Calculated properties

Q: What does r2SCAN + one-dimensional multiphonon theory with HSE06 coupling give for a Mo_Si center in 3C-SiC (space group F-43m) (spin magnetic moments of 0 and 1 μB in charge states +2 and +1, respectively) (remark: from an extrapolated curve; other routes probably dominate; such values missed their lab check badly, and real capture can be far faster)?
A: The direct non-radiative multiphonon capture cross-section for electrons at 300 K, defect initially in charge state +2 is 1.1e-23 cm².

Task: estimate the DD-r2SCAN + one-dimensional multiphonon theory with HSE06 coupling result for the V_N-H_i complex in β-Si3N4 (space group P63/m) (N sublattice position coordinated by 3 Si atoms, mean separation 1.73 Å, total spin magnetization 1 μB (charge state +1), 0 μB (charge state 0), metastable state of the +1 defect) (remark: one charge is never the lowest (negative U); such values missed their lab check badly, and real capture can be far faster).
Answer: direct NMP hole capture cross section, 300 K, charge state 0 9e-16 cm²